Computed values

Calculations on Cu1 O3 Ta1 (R-3c, no. 167) with PBEsol yield a bulk modulus B_0 of 237 GPa.
With PBEsol, we obtain for F4 In1 Lu1 (C2/c, no. 15) a theoretical E_gap of 2.59 eV.
With PET-OMAD-S (machine-learned potential), we obtain for Cd3 Hg2 Mg1 Te6 (P3m1, no. 156) a softest optical mode frequency at q = 0 (negative if unstable) of 14.10 cm^-1.
With r²SCAN, we obtain for ordered Hg0.5Zn0.5SiP2 (I-4, no. 82) a D_calc of 4.629 g/cm³, an average nearest-neighbor distance ⟨d_NN⟩ of 2.304 angstrom, a cell length a of 5.508 angstrom, a lattice parameter c of 10.55 angstrom and an average Hg-site bond length (4 nearest neighbors) of 2.522 angstrom.
With PBEsol, we obtain for Co1 O2 Se2 Sr2 Zn1 (P3m1, no. 156) (remark: not the ground state) an elastic modulus C44 of 31.82 GPa, a VRH Poisson's ratio of 0.294, a longitudinal sound speed in the polycrystalline material of 4.406 km/s, an aggregate shear-wave velocity V_S of 2.382 km/s and a Θ_D (elastic) of 293.4 K.
With rev-vdW-DF2, we obtain for C1 N2 Nb2 W1 (Amm2, no. 38) (+4.5% [010]/[001] shear strain) a DOS within ~0.2 eV of E_F of 0.173 states/eV per atom.
With r2SCAN-L, we obtain for BaGeAs (P-6m2) (remark: doubtful) a DOS within ~0.2 eV of E_F of 0.439 states/eV per atom and a Fermi velocity averaged over the Fermi surface of 6.146 10⁵ m/s.
With r²SCAN, we obtain for Al1 K1 S2 (P-4m2, no. 115) an atomic volume of 26.0 A^3/atom.